Calculated properties

- a regular C-C bond with added F near the interface of SiO2 on the polar faces of 4H-SiC (model 4), 1.1 Å into the 4H-SiC from interface 1, the Si face, (0001), of 4H-SiC against SiO2: DFT-HSE06 (remark: one site in one model; the passivant doesn't stay bonded at the defect; the defect moves or rebonds away from this site) length of the F atom's shortest bond, to H (charge state +1) 0.940 Å, intrinsic atomic orbital (IAO) charge of the F atom (charge state +1) -0.50 e